First-principles data

Formula; System; Functional; Remark; Molecular adsorption energy (negative if bound) [eV]
methylated amorphous SiO₂ with 2.8 × 10¹⁴ Si-CH₃/cm² and 1.4 × 10¹⁴ OH/cm² (SiOCH model); "H2 adsorbed on a full inhibitor layer of hexamethyldisilazane (bound by SiMe3(NHSiMe3) + H* → SiC3H9* + SiC3H11N; 0.7 per nm²), lateral cell area: 1.45 nm²"; ωB97M-V//r2SCAN+rVV10; "r2SCAN+rVV10 missed its lab check on layers' densities and losses; one patch of a glass that a learned potential made; the slab may have a lower form"; -0.09